First-principles data

rhombohedral manganese scandium zirconium sulfide Mn₂ScZrS₆ in R3 was studied in DFT (r2SCAN), where its mean Bader basin volume (Mn) equals 10.8 Å³, its mean Bader basin volume (Sc) equals 10.2 Å³, its mean Bader basin volume (Zr) equals 12.6 Å³ and its mean Bader basin volume (S) equals 26.2 Å³. monoclinic NiPt₈Au₂ intermetallic in C2/m was studied in DFT (r2SCAN), where its mean Bader basin volume (Ni) equals 9.8 Å³, its mean Bader basin volume (Pt) equals 15.9 Å³ and its mean Bader basin volume (Au) equals 15.9 Å³. Within DFT (r2SCAN), hexagonal Sc₂ZnAl₃ intermetallic in P6₃/mmc is found to have a mean Bader basin volume (Sc) of 12.8 Å³, a mean Bader basin volume (Zn) of 22.1 Å³ and a mean Bader basin volume (Al) of 19.3 Å³. Within r2SCAN+U+rVV10, C8H16CoO12 in P-1 is found to have a mean Bader basin volume (Co) of 9.4 Å³, a mean Bader basin volume (H) of 2.4 Å³, a mean Bader basin volume (C) of 7.6 Å³ and a mean Bader basin volume (O) of 17.0 Å³. Within r2SCAN+U, monoclinic NaUBrCl₄ in C2/m is found to have a mean Bader basin volume (Na) of 10.1 Å³, a mean Bader basin volume (U) of 19.5 Å³, a mean Bader basin volume (Br) of 40.3 Å³ and a mean Bader basin volume (Cl) of 36.5 Å³. hexagonal Hf₅Sn₃ intermetallic in P6₃/mcm was studied in DFT (r2SCAN), where its mean Bader basin volume (Hf) equals 18.1 Å³ and its mean Bader basin volume (Sn) equals 28.1 Å³. Within DFT (r2SCAN), Mg4Ga in Imma is found to have a mean Bader basin volume (Mg) of 14.5 Å³ and a mean Bader basin volume (Ga) of 45.9 Å³. Na2LiPdF6 in P21/c was studied in DFT (r2SCAN), where its mean Bader basin volume (Na) equals 8.1 Å³, its mean Bader basin volume (Li) equals 3.0 Å³, its mean Bader basin volume (Pd) equals 12.1 Å³ and its mean Bader basin volume (F) equals 14.1 Å³. monoclinic Y₃Ag₂Zn₂ intermetallic in C2/m was studied in DFT (r2SCAN), where its mean Bader basin volume (Y) equals 18.1 Å³, its mean Bader basin volume (Ag) equals 30.2 Å³ and its mean Bader basin volume (Zn) equals 20.6 Å³. triclinic Co₂Ni₂Pt₇ intermetallic in P1̄ was studied in DFT (r2SCAN), where its mean Bader basin volume (Co) equals 9.9 Å³, its mean Bader basin volume (Ni) equals 10.1 Å³ and its mean Bader basin volume (Pt) equals 16.2 Å³. Within DFT (r2SCAN), tetragonal ZrTa₄Mo₅ intermetallic in P4/mmm is found to have a mean Bader basin volume (Zr) of 14.6 Å³, a mean Bader basin volume (Ta) of 15.6 Å³ and a mean Bader basin volume (Mo) of 18.6 Å³. Within DFT (r2SCAN), tetragonal MnCo₂Pt₉ intermetallic in P4/mmm is found to have a mean Bader basin volume (Mn) of 9.5 Å³, a mean Bader basin volume (Co) of 9.8 Å³ and a mean Bader basin volume (Pt) of 16.3 Å³. Within r2SCAN+U, BaYMn2O5 in P4/nmm is found to have a mean Bader basin volume (Ba) of 22.3 Å³, a mean Bader basin volume (Y) of 12.1 Å³, a mean Bader basin volume (Mn) of 9.4 Å³ and a mean Bader basin volume (O) of 12.9 Å³. orthorhombic Ce₂NSBr₂ in Pmc2₁ was studied in r2SCAN+rVV10, where its mean Bader basin volume (Ce) equals 18.7 Å³, its mean Bader basin volume (N) equals 14.3 Å³, its mean Bader basin volume (S) equals 25.0 Å³ and its mean Bader basin volume (Br) equals 37.6 Å³. Within DFT (r2SCAN), Ag2AuIn in I4/mmm is found to have a mean Bader basin volume (Ag) of 17.5 Å³, a mean Bader basin volume (Au) of 21.4 Å³ and a mean Bader basin volume (In) of 17.1 Å³. Within r2SCAN+rVV10, orthorhombic rubidium antimonide Rb₂Sb₃ in Fmmm is found to have a mean Bader basin volume (Rb) of 31.2 Å³ and a mean Bader basin volume (Sb) of 48.3 Å³. monoclinic Os₂OCl₈ in C2/m was studied in r2SCAN+rVV10, where its mean Bader basin volume (Os) equals 12.7 Å³, its mean Bader basin volume (O) equals 12.6 Å³ and its mean Bader basin volume (Cl) equals 28.9 Å³. gamma-PdCl₂ was studied in r2SCAN+rVV10, where its mean Bader basin volume (Pd) equals 17.7 Å³ and its mean Bader basin volume (Cl) equals 23.6 Å³. Within r2SCAN+rVV10, monoclinic Y₄PtTeSe₂ in P2/m is found to have a mean Bader basin volume (Y) of 16.0 Å³, a mean Bader basin volume (Pt) of 36.0 Å³, a mean Bader basin volume (Te) of 37.9 Å³ and a mean Bader basin volume (Se) of 33.0 Å³. La5Si2Sb in I4/mcm was studied in DFT (r2SCAN), where its mean Bader basin volume (La) equals 27.9 Å³, its mean Bader basin volume (Si) equals 30.0 Å³ and its mean Bader basin volume (Sb) equals 42.5 Å³. Within DFT (r2SCAN), orthorhombic Ba₅Sr₇ intermetallic in Pmm2 is found to have a mean Bader basin volume (Ba) of 57.6 Å³ and a mean Bader basin volume (Sr) of 62.4 Å³. Within r2SCAN+U, orthorhombic Sr₃CaMn₃TiO₁₂ in Pma2 is found to have a mean Bader basin volume (Sr) of 14.6 Å³, a mean Bader basin volume (Ca) of 11.6 Å³, a mean Bader basin volume (Mn) of 6.5 Å³, a mean Bader basin volume (Ti) of 6.5 Å³ and a mean Bader basin volume (O) of 11.6 Å³. Within DFT (r2SCAN), monoclinic thallium barium cadmium fluoride Tl₂BaCdF₆ in P2₁/c is found to have a mean Bader basin volume (Tl) of 30.3 Å³, a mean Bader basin volume (Ba) of 25.1 Å³, a mean Bader basin volume (Cd) of 14.3 Å³ and a mean Bader basin volume (F) of 16.3 Å³. hexagonal scandium ruthenium silicide Sc₂Ru₁₂Si₇ in P6̄ was studied in DFT (r2SCAN), where its mean Bader basin volume (Sc) equals 11.3 Å³, its mean Bader basin volume (Ru) equals 16.8 Å³ and its mean Bader basin volume (Si) equals 11.0 Å³. Na3Ca2TaSe6 in C2/m was studied in r2SCAN+rVV10, where its mean Bader basin volume (Na) equals 9.5 Å³, its mean Bader basin volume (Ca) equals 13.4 Å³, its mean Bader basin volume (Ta) equals 13.5 Å³ and its mean Bader basin volume (Se) equals 36.8 Å³. rhombohedral NiTi₃V₂(PO₄)₆ in R3 was studied in r2SCAN+U, where its mean Bader basin volume (Ni) equals 8.5 Å³, its mean Bader basin volume (Ti) equals 6.8 Å³, its mean Bader basin volume (V) equals 11.7 Å³, its mean Bader basin volume (P) equals 2.8 Å³ and its mean Bader basin volume (O) equals 15.1 Å³. Within DFT (r2SCAN), tetragonal bismuth platinum indium oxide BiPtInO₆ in P4₂nm is found to have a mean Bader basin volume (Bi) of 13.3 Å³, a mean Bader basin volume (Pt) of 12.5 Å³, a mean Bader basin volume (In) of 11.4 Å³ and a mean Bader basin volume (O) of 12.6 Å³. tetragonal Fe₄Ni₁₅Sn intermetallic in P4/mmm was studied in DFT (r2SCAN), where its mean Bader basin volume (Fe) equals 10.2 Å³, its mean Bader basin volume (Ni) equals 11.3 Å³ and its mean Bader basin volume (Sn) equals 14.6 Å³. monoclinic cesium calcium vanadium sulfide CsCaVS₄ in P2₁/m was studied in r2SCAN+rVV10, where its mean Bader basin volume (Cs) equals 38.0 Å³, its mean Bader basin volume (Ca) equals 13.8 Å³, its mean Bader basin volume (V) equals 9.4 Å³ and its mean Bader basin volume (S) equals 32.7 Å³. SrPdF4 in I4/mcm was studied in DFT (r2SCAN), where its mean Bader basin volume (Sr) equals 16.3 Å³, its mean Bader basin volume (Pd) equals 17.4 Å³ and its mean Bader basin volume (F) equals 14.0 Å³. Within r2SCAN+rVV10, orthorhombic yttrium gold selenide Y₃AuSe₂ in Immm is found to have a mean Bader basin volume (Y) of 15.8 Å³, a mean Bader basin volume (Au) of 36.4 Å³ and a mean Bader basin volume (Se) of 31.6 Å³. Within DFT (r2SCAN), Mg8Ga3Sn3 in P-1 is found to have a mean Bader basin volume (Mg) of 8.7 Å³, a mean Bader basin volume (Ga) of 30.5 Å³ and a mean Bader basin volume (Sn) of 46.2 Å³.